DFT results

r2SCAN+rVV10 gives the reaction SiH3(nBu) → SiH2(nBu)* + H* (SiH3(nBu) = butylsilane) on Ru(0001) (clean surface) (surface cell area 1.01 nm²) (remark: not checked against measurements; other bonds change too) a ΔE, separated reactants → adsorbed products of -4.11 eV.

optB88-vdW//rev-vdW-DF2 gives Mo(CH3)F5* → MoF5* + CH3* on Mo(321) (remark: this method puts whole depositions too far uphill) a ΔrE for separately adsorbed species of -1.62 eV.